Ir (space group Fm-3m), Y_Ir center by RPBE on r²SCAN geometries (remark: not checked against measurements) -> Y defect formation energy (reference: elemental bulk Y) -0.60 eV
otherwise H-covered diamond(111), reaction PH2* → PH* + H* (decomposition of an adsorbed fragment; the group's H moves to a surface C atom that is two bonds from its site) at two neighbouring top atoms (C-PH2 and bare C), 0.88 nm² cell by transition-state theory on HSE06-D3(BJ)//r²SCAN+rVV10 with a ωB97M-V cluster correction (remark: r2SCAN+rVV10 missed its lab check on barriers) -> decimal log of the per-second rate constant for surmounting the reaction barrier at 700 °C 10.7, decimal log of the per-second rate constant for surmounting the reaction barrier at 900 °C 11.1, decimal log of the per-second rate constant for surmounting the reaction barrier at 1100 °C 11.3